First-principles data

We ran r²SCAN on RaN2 (space group C2/c) and found that its mean Ra–neighbor distance (10 nearest neighbors) is 3.004 Å.